- amorphous mixed oxide of indium, gallium and zinc in the atomic proportions 2:1:2, In atom (with a share of the trapped electrons; neighbours O at 2.16, 2.18, 2.35, 2.46 and 2.47 Å; nearest metal In at 2.81 Å; 4.37 Å from the defect) at interstitial H (charge -1; as a hydroxyl; nearest metals Ga at 2.3 Å, In at 2.4 Å, Zn at 2.7 Å, In at 2.7 Å and Zn at 2.8 Å): LAK ΔSCF on r2SCAN geometries (remark: not checked against measurements; a learned potential made the glass; it may ionize in a larger cell; metals trap two of the electrons, and in HSE06 such forms are almost never as stable as charge +1; without the cell's charged background, about 0.2 eV higher per unit of positive charge) core-level In 3d binding-energy shift (relative to its element's mean in the defect-free film) -0.62 eV
- β-Si$_{3}$N$_{4}$(0001) terminated by 6.0 NH$_{2}$ and 6.0 NH per nm², after substitution of 2.0 NH$_{2}$ per nm² by F, reaction NH2(surface) + HF(g) → F(surface) + NH3(g), 1.50 nm² cell: HSE06//r2SCAN+rVV10 (remark: not checked against measurements) mean reaction energy (from zero up to this coverage) -1.10 eV, mean reaction energy (from 0.7 per nm² up to this coverage) -1.13 eV
- clean (100)-oriented TiN surface, Si2Cl6 adsorbed, 1.16 nm² cell: transition-state theory on rev-vdW-DF2//r2SCAN+rVV10 (remark: not checked against measurements; the adsorbed molecule has a nearly broken bond) Arrhenius activation energy of molecular desorption (250 °C) 2.75 eV, log10 of the rate constant of molecular desorption in s⁻¹ (150 °C) -15.1, log10 of the rate constant of molecular desorption in s⁻¹ (250 °C) -8.8, log10 of the rate constant of molecular desorption in s⁻¹ (350 °C) -4.5, log10 of the rate constant of molecular desorption in s⁻¹ (450 °C) -1.5
- L12 LaTl$_{3}$: PBEsol + Boltzmann transport with electron-phonon scattering (remark: the same calculation in r2SCAN missed its lab check) phonon-limited resistivity at 295 K 19.4 μΩ cm, electron mean free path at 295 K, as ρλ over the phonon-limited resistivity 6.68 nm